Calculated properties

FeSeS [P21/c], (010) surface, 11.0 Å film
functional: HISS
computed Eg^dir: 3.085 eV

Fe2PtNi [R-3m]
functional: DFT (r2SCAN)
minimum optical phonon frequency ω_min at the Γ point (imaginary modes negative): 57.06 cm⁻¹

GaSF, Ge on the Ga site in a sheet, substituted fraction x = 1/12
functional: DFT (r2SCAN)
net spin magnetic moment per cell: 1 μB
largest atomic spin magnetic moment: 0.179 μB

LaRhP [I41md]
functional: DFT-PBEsol
density of states within about 0.4 eV of the Fermi energy: 0.580 states/eV per atom